r²SCAN predicts that AlN (P63mc) with Y on 2.78% of the Al sites (1.3×10²¹ cm⁻³) (periodic array of neutral dopants, at the undoped r2SCAN lattice, no spin-orbit coupling) (remark: not checked against measurements) has a mean energy of the Y d level in the conduction band relative to the VBM of 5.82 eV, an onset of the Y d band within the conduction band, measured from the valence band top of 5.39 eV, a top of the Y-derived d level resonant in the conduction band, referenced to E$_v$ of 6.40 eV, a fractional occupancy f of the Y d resonance in the conduction band of 0.0 % and an Y-projected weight of the Y d resonance in the conduction band of 45 %.

r²SCAN gives GaN (space group P63mc) doped with 1.2×10²¹ cm⁻³ Y (2.78% of the Ga sublattice) (neutral dopants in a periodic supercell, undoped r2SCAN lattice parameters, without SOC) (remark: not checked against measurements) a mean energy of the Y d level in the conduction band relative to the VBM of 5.35 eV, an onset of the Y d band within the conduction band, measured from the valence band top of 5.12 eV, a top of the Y-derived d level resonant in the conduction band, referenced to E$_v$ of 5.61 eV, a fractional occupancy f of the Y d resonance in the conduction band of 0.0 % and an Y-projected weight of the Y d resonance in the conduction band of 33 %.